With rev-vdW-DF2, we obtain for HF on clean TiC(100) (coverage 0.82 per nm², reacted: split into F (on Ti) and H (on C), 1 F-H bond opened) (remark: the same calculation in r2SCAN+rVV10 missed its lab check; other products may be lower) a reactive adsorption energy from the gas (negative if exothermic) of -1.44 eV.
With HSE06 hybrid DFT, we obtain for a vanadium substitutional on Si in quartz (silicon(IV) oxide) (space group P3221) (remark: this method missed its lab check on levels) a full width at half maximum of the emission band at room temperature for hole capture at charge -1 of 0.87 eV.
Calculations on a shorted capacitor of tetragonal (P4mm) KNbO3 (001) between SrO-ended SrNbO3(001) electrodes (17 cation planes thick, ending in NbO2, cubic perovskite SrNbO3 strained to fit the film, abrupt single-domain model) with r2SCAN+rVV10 (remark: not checked against measurements) yield a minor principal strain imposed on the electrode to fit the film (positive in tension) of -1.4 % and a higher principal epitaxial strain of the electrode on the film (tensile positive) of -1.4 %.
Calculations on CH3CHC adsorbed on Al/Sc-terminated Al3Sc(111) with rev-vdW-DF2 yield a nearest-neighbour C_ads–Al_surf distance of 2.05 angstrom, a nearest-neighbour C_ads–Sc_surf distance of 2.24 angstrom, a length of the longest C-C bond within the adsorbed species of 1.50 angstrom and an intramolecular C–H bond length of the adsorbed species of 1.10 angstrom.
Calculations on a surface Ru atom (bonded to 9 Ru, and to N of the adsorbate; 1.2 Å below the adsorbate-free surface's top heavy atom) beside intact adsorbed NH2 on Ru(0001)-(2×2) with 0.25 ML of O in hcp sites (adsorbed at a surface density of 0.99 × 10¹⁴ per cm²) with r2SCAN on r2SCAN+rVV10 geometries yield a Ru Bader charge (ground state) of 0.18 e and a Bader atomic charge q(Ru) in the core-hole final state, hole charge counted of -0.13 e.
Calculations on bond scission in Ti(CH2)(CH3)* giving Ti(CH3)* and CH2* on C49-TiSi2(021) terminated by Si atoms (lattice constants a < c < b) with optB88-vdW//rev-vdW-DF2 (remark: this method puts whole depositions too far uphill) yield a ΔE of reaction with adsorbates at infinite separation of 0.02 eV.
Calculations on an antipolar Pbca HfO2 (001) slab in vacuum (4 cation layers) (indices based on a 10.0 × 5.2 × 5.0 Å unit cell, bare surfaces) with one-shot HSE06 on r2SCAN+rVV10 orbitals and geometries (remark: not checked against measurements; the k-mesh can miss a band edge) yield an E_vac − E_VBM averaged over both surfaces of 7.12 eV, an Eea averaged over the two sides of 1.42 eV and a theoretical bandgap energy (counting any surface states) of 5.70 eV.
Calculations on aqueous Si(CH3)-O at a corner of the cage Si4O6, whose other corners bear H (starting species, no attack yet on the dash-marked bond) with ωB97M-V/SMD//B3LYP-D4 yield a Wiberg bond order between the central Si and the leaving O of 0.70, a central Si atomic charge (IAO) of 1.81 e, a charge of the departing O atom in the intrinsic atomic orbital basis of -1.01 e, an energy of the highest occupied molecular orbital of -11.878 eV and an energy of the lowest unoccupied molecular orbital (which may be diffuse) of 0.880 eV.